According to PBEsol+DMFT at 600 K, TiVN2 (space group P2/c, No. 13) (double counting: following, bands: pbesol, kelvin: 600) has a magnetic-ion contribution to the states at the poorer edge of the DMFT gap (0 if there is no gap or a wide band sets it) of 0.00 %.
At the HSE06 level, MgNi4CrO7 (space group C2/m) shows a formation energy from the elements of -1.74 eV atom⁻¹.
According to r2SCAN+rVV10, TiRu2Te6 (space group Pnnm) (no spin) has a calculated VBM–CBM gap of 0.00 eV.
At the r2SCAN+U level, LuFe2CrO6 (space group P1, No. 1) shows a G of 92 GPa and a Young's modulus E of 240 GPa.
According to r2SCAN, with a whole hole, Ti3NbMn6Al2 (space group P3m1, No. 156) (element: Al, hole: whole) (remark: may be 1 to 2 eV off in a magnet with no gap) has a first-inflection energy of the aluminum K absorption edge with a full 1s core hole of 1558.2 eV, a photon energy of the first Al K-edge NEXAFS peak (FCH) of 1558.9 eV and an Al K-edge XANES main peak position with a full core hole of 1565.2 eV.
At the r2SCAN level, Ca2TiVN4 (space group P4mm, No. 99) shows a theoretical density of 3.70 g cm⁻³ and an energy above the lowest-energy combination of other phases of 81 meV per atom.
At the r2SCAN+U level, beta-MnO2 (space group P42/mnm) shows an energy lowering from the trial's own spin structure to the most stable one found, whether collinear or non-collinear of 1.1 meV per magnetic atom, a stabilisation energy of non-collinear magnetic order at fixed crystal structure of 1.1 meV per magnetic atom, a relative spin angle θ for the closest neighbors that are not collinear of 72 degrees, an energy gain of noncollinear order over the lowest collinear state of 1.1 meV per magnetic atom, a stabilisation energy of non-coplanar magnetic order with respect to the lowest-energy planar or collinear order of 0.0 meV per magnetic atom and an EFM − E_min (minimum over collinear and non-collinear orders) of 32 meV per magnetic atom.
According to r2SCAN+U, Cr3V5O12 (space group I213, No. 199) has a formation energy from the elements of -2.43 eV atom⁻¹.
According to r2SCAN, SrMgIn2O5 (space group Pnma) has a theoretical density of 6.27 g cm⁻³, an energy above the lowest-energy combination of other phases of 166 meV per atom and an E_coh per atom of 4.74 eV atom⁻¹.
At the r2SCAN level, Ga2SiN3 (space group Pmn21) shows a magnetization M of 0.00 μB per atom.
According to r2SCAN, Sr3ZrO5 (space group P-4n2, No. 118) has an atomic volume of 16.1 Å³/atom.
At the r2SCAN level, Ta3Si2 (space group P4/mbm) shows a magnetization M of 0.00 μB per atom.